DFT results

DD-PBE0 on HSE06 geometries gives a carbon–yttrium defect pair (C_O–Y_Al) in α-aluminum(III) oxide [R-3c] (charge -1, spin 1/2, about C1 symmetry, nucleus: Y with 5 O at 2.07 to 2.29 Å and 1 C at 2.20 Å, part of the defect, 2.2 Å from the atom with the most spin) (remark: the isotropic part lacks core polarization) an isotropic ⁸⁹Y hyperfine coupling a of -94.2 MHz and an axial ⁸⁹Y hyperfine coupling b (A∥ = a + 2b) of -10.9 MHz.
ωB97M-V/C-PCM//B3LYP-D4 gives aqueous-phase silicon–nitrogen bond scission by two HF in silicon nitride modeled as the SiH(OH)2-NHSiH3 cluster (associative reaction path, 1 M etchant as a preformed complex, 3 added explicit waters) (remark: this method missed its lab check; ωB97M-V's Si-N barriers are far below those from measured etch rates) a Gibbs energy barrier at 25 °C (largest rise from the reactants or any minimum reached first) of 48.3 kJ/mol and a log10 of the Eyring rate per bond in s⁻¹ (25 °C, 1 mol/L of preassociated etchant) of 4.3.
r2SCAN ΔSCF on r2SCAN+rVV10 geometries predicts that a Nb atom (bonded to 5 Cl, and to O of the surface) of intact adsorbed NbCl5 on (2×1)-reconstructed Si(100) surface with one Si–OH and one Si–H per dimer, all Si–OH on the same side of the row (surface coverage 0.85 nm⁻²) (remark: not checked against measurements; the surface is metastable, as it has a lower form; less sure, as electrons probably drifted into a level that the hole pulls down; less sure for a transition metal in a compound) has a core-level Nb 3d5/2 binding-energy shift (relative to Nb bonded to 5 Cl in gaseous NbCl5) of -3.41 eV and a final-state (screening) part of the Nb 3d5/2 shift (relative to Nb bonded to 5 Cl in gaseous NbCl5) of -2.79 eV.
r2SCAN ΔSCF on HSE06 geometries predicts that an O atom (bonded to 3 Al at 1.75 to 1.96 Å; 4.3 Å from the defect's centre; 4.7 Å into the amorphous Al2O3 from the interface) at an O vacancy (charge +2; 3.0 Å into the amorphous Al2O3 from the interface) in a stack of a-ZrO2/a-Al2O3 stack (remark: atoms' shifts narrowly missed their lab check; one small model of the interface; includes a wider rearrangement of the stack) has a core-level O 1s binding-energy shift (relative to the same atom without the defect) of 1.48 eV.
r2SCAN+rVV10 gives a free-standing (0001) film of 6 cation layers cut from wurtzite (P63mc) ZnO (2×2 cell, with 1 × (O²⁻ added on the positive face and O²⁻ taken off on the negative face) per 36 Å² cell) (remark: not checked against measurements) a change from the bulk in the spacing between cation layers 1 and 2 (counted from the polarization's positive face) of 0.2 %, a change from the bulk in the spacing between cation layers 2 and 3 (counted from the polarization's positive face) of 0.1 %, a change from the bulk in the spacing between cation layers 3 and 4 (counted from the polarization's positive face) of 0.3 %, a change from the bulk in the spacing between cation layers 4 and 5 (counted from the polarization's positive face) of 0.3 % and a change from the bulk in the spacing between cation layers 5 and 6 (counted from the polarization's positive face) of 0.3 %.
r2SCAN+rVV10//rev-vdW-DF2 predicts that HI adsorbed on (110)-oriented, Al/Ni-terminated NiAl after prior adsorption of 7.5 I atoms per nm² (simulation cell of 0.94 nm² in the surface plane) (remark: the same calculation in rev-vdW-DF2 missed its lab check on clean surfaces; an adsorbed state may be short-lived; it binds differently on the clean surface) has a change in adsorption energy from the clean surface (positive if weaker) of 0.04 eV.
PBEsol ΔSCF on r2SCAN+rVV10 geometries gives an F atom (bonded to 2 Ru of the surface) of the adsorbed product of the step WF6 → WF5* + F* on 0.25 ML O(hcp)/Ru(0001)-(2×2) (surface coverage 0.99 nm⁻²) (remark: its lab check passed, but had no case like this; the product may have lower forms) a core-level F 1s binding energy (from the Fermi level, calibrated to one measured line) of 682.96 eV.
DFT-r2SCAN predicts that a Ga atom (bonded to 5 O; 3.36 Å from the defect) at an O vacancy holding one H (charge -1; as H on metal; the missing O was bonded to 3 Ga and 1 Zn; nearest metals Ga at 1.6 Å, Ga at 1.7 Å, Ga at 2.3 Å, Zn at 2.6 Å and Ga at 3.4 Å) in amorphous Ga-Zn oxide (Ga:Zn = 5:1) (remark: such values missed their lab check; a learned potential made the glass; metals trap two of the electrons) has a quadrupole coupling C_Q of ⁷¹Ga of -10.8 MHz and a field-gradient asymmetry η of 0.32.
PBEsol on HSE06 geometries gives Si on C's site next to Si on C's site in 4H-SiC [P63mc] (4H polytype, charge +1, spin 1/2, on the hexagonal site of C and the hexagonal site of C, about Cs symmetry, nucleus: Si with 4 C at 1.85 to 1.90 Å, 3.72 Å from the atom with the most spin, mean of 2 alike) (remark: the isotropic part lacks core polarization) an isotropic ²⁹Si hyperfine coupling a of -5.88 MHz and an axial ²⁹Si hyperfine coupling b (A∥ = a + 2b) of -0.98 MHz.
DFT-PBEsol gives the band of the antisymmetric C-H stretch of CH3 bonded to C (mixed with the symmetric C-H stretch of CH2 bonded to C and Ir; 2 modes per cell) at the reacting site before the step Et* + H* → C2H6 (earlier: C2H6 dissociates at a bond to H) on clean (111) surface of iridium (lateral cell size 1.0 nm²) a mean length of the stretching bonds of 1.112 Å.
DFT-r2SCAN predicts that YPtGe2 [Immm] (r2SCAN structure, axes a < b < c) has a product ρλ of resistivity and mean free path (constant mean free path, along a) of 18.6 ×10⁻¹⁶ Ω m², a product ρλ of resistivity and mean free path (constant mean free path, along b) of 42.6 ×10⁻¹⁶ Ω m², a product ρλ of resistivity and mean free path (constant mean free path, along c) of 23.9 ×10⁻¹⁶ Ω m² and a product ρλ of resistivity and mean free path (constant mean free path, from the conductivity's mean over directions) of 25.2 ×10⁻¹⁶ Ω m².
r2SCAN on HSE06 geometries gives a boron–sulfur defect pair (B_Ge–S_Ge) in diamond-cubic germanium [Fd-3m] (at the measured lattice, charge 0, spin 1/2, about Cs symmetry, nucleus: Ge with 3 Ge at 2.42 to 2.43 Å, with the most spin) (remark: the isotropic part lacks core polarization) an isotropic ⁷³Ge hyperfine coupling a of -173 MHz and an axial ⁷³Ge hyperfine coupling b (A∥ = a + 2b) of -22.0 MHz.